Calculated properties

transition-state theory on optB88-vdW//r²SCAN+rVV10 predicts that the reaction MoCl5 → MoCl4* + Cl* at a full inhibitor layer of bis(dimethylamino)dimethylsilane (bound by SiMe2(NMe2)2 + H* → SiC4H12N* + C2H7N; 1.7 per nm²) on amorphous HfO2 with 6.7 OH per nm² (1.19 nm² cell, gas at 10 Pa) (remark: not checked against measurements; a higher saddle may lie on the way; an unconfirmed saddle; one patch of a glass that a learned potential made; with estimated vibrations) has an Arrhenius activation energy for reaction from the adsorbed state (400 °C) of 0.42 eV, a log10 of the rate constant from the adsorbed state in s⁻¹ at 400 °C of 8.1 and a log10 of the gross forward rate per site in s⁻¹ at 400 °C, not corrected for the reverse reaction of 1.3.

PBE0-D4//rev-vdW-DF2 predicts that solid GeI4 (molecular crystal, space group Pa-3, 8 formula units per primitive cell, hypothetical packing copied from the Si analogue) (remark: the same calculation in rev-vdW-DF2 missed its lab check on differences between like compounds; melting and decomposition are ignored; the crystal's vibrations may need more k-points) has a log10 vapour pressure (Pa) at 25 °C of -3.4, a log10 vapour pressure (Pa) at 75 °C of -1.0, a log10 vapour pressure (Pa) at 125 °C of 0.8, a log10 vapour pressure (Pa) at 175 °C of 2.2 and a sublimation point at 1 Torr of 446 K.

HSE06 + Boltzmann transport with a constant mean free path predicts that Ti2Ni-type Hf$_{2}$Co (at the r2SCAN equilibrium geometry) (remark: the same calculation in r2SCAN missed its lab check) has an ordinary R$_{H}$ at 295 K (low-field limit, negative if electron-like) of -1.36 ×10⁻¹⁰ m³/C.

r²SCAN on r²SCAN+rVV10 geometries gives an m-Hf$_{0.5}$Zr$_{0.5}$O$_{2}$ (100) slab in vacuum (P21/c, 7 cation layers) (alternating Hf and Zr planes, bare surfaces) (remark: not checked against measurements) a surface energy per unit area (mean of both faces) of 2.05 J/m2, an E$_{rel}$ (reference: bulk monoclinic P21/c) of 502.0 meV per cation and a magnitude of the vacuum-level step across the film of 0.22 eV.

r²SCAN+rVV10 gives polar orthorhombic (Pca21) Hf$_{0.5}$Zr$_{0.5}$O$_{2}$ with Sr on 6.25% of the cation sites and compensating vacancies on 3.12% of the O sites (stress-free, Hf$_{15}$Zr$_{15}$Sr$_{2}$O$_{62}$ SQS supercell, one configuration) (remark: not checked against measurements) an a lattice parameter of 5.275 Å, a lattice parameter b of 5.046 Å and a cell length c of 5.113 Å.

harmonic transition-state theory on rev-vdW-DF2 predicts that the decomposition of chemisorbed or physisorbed HfHNCl to surface-bound HfHN and Cl on Hf/N-terminated HfN(100) (remark: this method missed its lab check on barriers; the program warned about an electronic state) has a log10(k$_{1}$/s⁻¹), forward step, T = 200 °C of 3.6, a log10(k$_{1}$/s⁻¹), forward step, T = 300 °C of 5.2, a log10(k$_{1}$/s⁻¹), forward step, T = 400 °C of 6.3 and a log10(k$_{rev}$/s⁻¹) at 300 °C, per site at unit coverages of 10.0.

DD-PBE0 gives (O$_{2}$)_i in amorphous In–Ga–Zn–O (In:Ga:Zn = 2:1:2) (next to a cavity, relaxed structure at charge 0: triplet-state O$_{2}$, first O not metal-bound, second O bound to Zn at 2.44 Å, E$_{F}$ = E$_{C}$, O$_{2}$ gas reference) (remark: a learned potential made the glass; not checked against measurements, and a related check on crystals missed; without dispersion; one site in one model; includes a lasting rearrangement of the glass) an energy required to form the defect in charge state -1 of 0.00 eV and an energy required to form the defect in charge state -2 of -0.54 eV.

HSE06 gives isolated Cu adatom on an unsupported 1T-SnS$_{2}$ monolayer (remark: not checked against measurements) a binding energy of the free neutral atom to the sheet (positive if bound) of 2.29 eV.

r²SCAN+rVV10 predicts that Sc-doped antipolar orthorhombic Pbca Hf$_{0.5}$Zr$_{0.5}$O$_{2}$ with 6.25% Sc on the cation sites and 1.56% charge-compensating O vacancies on the O sites (lattice-matched to the polar phase's (111) plane under 0% biaxial strain, own minimum-energy orientation, cation disorder from a single Hf$_{15}$Zr$_{15}$Sc$_{2}$O$_{63}$ SQS) (remark: not checked against measurements) has an energy referenced to the polar Pca21 film of -13.7 meV per formula unit.

harmonic transition-state theory on r²SCAN+rVV10//rev-vdW-DF2 predicts that bond scission in cyclo[C(C(C)(CH$_{3}$))CHCHC(C)CHCH]* that forms cyclo[C(C(C)(CH$_{3}$))CHCC(C)CHCH]* and an adatom of H on Ru(10$\bar{1}$1) (remark: the same calculation in rev-vdW-DF2 missed its lab check on barriers) has a log10(k$_{1}$/s⁻¹), forward step, T = 200 °C of 6.9, a log10(k$_{1}$/s⁻¹), forward step, T = 300 °C of 8.0, a log10(k$_{1}$/s⁻¹), forward step, T = 400 °C of 8.8 and a log10(k$_{rev}$/s⁻¹) at 300 °C, per site at unit coverages of 7.0.

r2SCAN predicts that Zn substituting for Ge at the 90° Shockley partial in germanium [Fd$\bar{3}$m] (Burgers vector 1/6⟨112⟩, line along ⟨110⟩, glide plane (111), core structure: glide set, with the double-period reconstruction, one defect per 16.1 Å of line) (remark: this method missed its lab check in Si) has a defect–dislocation interaction energy, attraction counted as positive, Fermi energy 0.02 eV above the valence band edge of 0.55 eV and a defect–dislocation interaction energy, attraction counted as positive, Fermi energy 0.24 eV above the valence band edge of 0.49 eV.

r²SCAN+rVV10 with PBEsol's Born charges and ε∞ predicts that the rutile phase of TiO$_{2}$ ((100) film strained 50% of the way to the lattice of RhO2, space group Pnn2, the ideal rutile cell's axes, single domain at 0 K and fixed strain) (remark: this method missed its lab check; functionals disagree on whether it's polar; the cell is polar, so this may be a frozen ferroelectric's response; undoped rutile TiO2 comes out much too soft) has a mean static relative permittivity of 485, a static out-of-plane permittivity of 363, a total (electronic + ionic) dielectric constant along a of 363, a static relative permittivity along the b axis of 310 and a zero-frequency relative permittivity for E ∥ c of 780.

PBEsol gives an isolated Mo adatom on Mo(110) with in-surface Ti at a concentration of 1/4 ML (remark: not checked against measurements; the added element's arrangement is assumed) a lowest-barrier direction's hop activation energy of 1.136 eV.

LAK on r²SCAN geometries predicts that an In atom (bonded to 5 O; 3.82 Å from the defect) at interstitial H (charge -1; as H on metal; nearest metals Zn at 1.7 Å, Zn at 1.7 Å, Zn at 2.6 Å, Zn at 2.8 Å and Zn at 3.3 Å) in amorphous-phase InGaZnO$_{4}$ (remark: such values missed their lab check, which had only other elements; a learned potential made the glass; usually not the lowest form at this charge; includes a lasting rearrangement of the glass) has a nuclear quadrupole interaction constant C_Q(¹¹⁵In) of -209 MHz.

ωB97M-V//r²SCAN+rVV10 predicts that the reaction Sc* + F* + Hacac(g) → Sc(acac)* + HF(g) at a top Sc atom (originally bonded to 6 F) on sixfold-coordinated site on ScF$_{3}$(100) (1.62 nm² supercell) (remark: not checked against measurements) has a ΔE of ligand uptake of -0.99 eV.

optB88-vdW//r²SCAN+rVV10 predicts that the reaction WF6 → WF5* + F* at a full inhibitor layer of bis(dimethylamino)dimethylsilane (bound by SiMe2(NMe2)2 + H* → SiC4H12N* + C2H7N; 2.1 per nm²) on a-SiO$_{2}$ (4.1 OH/nm²) (surface cell area 1.45 nm²) (remark: not checked against measurements; an unconfirmed saddle; one patch of a glass that a learned potential made; the slab has a lower form) has a transition-state energy referenced to the reactants at infinite separation of 1.09 eV, an activation barrier from the adsorbed state of 1.66 eV and an E$_{TS}$(inhibited) − E$_{TS}$(uninhibited), each at its best site of 0.70 eV.